Calculations on MoReB (space group Fmmm) with r2SCAN yield a relative mass increase Δm/m0 for the first Fe uptake step of 8.3 %.